Calculated properties

## SrNiO<sub>3</sub> (space group P6<sub>3</sub>cm, no. 185), neutral O vacancy (V<sub>O</sub>), O-rich limit
r2SCAN+U results
defect formation energy: 1.65 eV

## CaAlTaO<sub>5</sub> (space group P2<sub>1</sub>/c, no. 14)
DFT (r2SCAN) results
static permittivity: 25.7